{"formula": "NiCoSi4", "sg": "No. 166", "xc": "DFT (PBE)", "total DOS at the Fermi energy [states/eV per atom]": 0.198}
{"formula": "TaAlC2", "sg": "No. 186", "xc": "optB88-vdW", "remark": "doubtful", "directionally averaged hole effective mass (harmonic mean) [mₑ]": 1.255}
{"formula": "Sb2Te3", "case": "nanosheet", "xc": "PBEsol+D3", "E_vac − E_CBM [eV]": 4.31}
{"formula": "Hf2LaNaO6", "sg": "No. 123", "xc": "SevenNet-l3i5 (machine-learned potential)", "second-order elastic constant C44 [GPa]": 59.88, "Hill-averaged Poisson ratio": 0.296, "vL (polycrystal) [km/s]": 6.131, "transverse wave speed cT in a polycrystalline solid [km/s]": 3.302, "θD from the mean sound velocity [K]": 457.2}
{"formula": "GeSiO4", "sg": "I41md", "xc": "vdW-DF2", "computed electronic band gap [eV]": 2.87}
{"formula": "PdFe2", "sg": "No. 187", "xc": "PW91", "magnetic moment [μB/atom]": 1.91}
{"formula": "ordered Mg0.5Zn0.5O", "sg": "No. 166", "xc": "LDA (VWN)", "remark": "doubtful: it includes the strain energy of another functional's geometry", "energy relative to the C2/m phase [meV/atom]": 4.03}
{"formula": "PbSi5N8", "sg": "No. 6", "xc": "DFT-LDA", "remark": "doubtful", "directionally averaged hole effective mass (harmonic mean) [mₑ]": 2.012}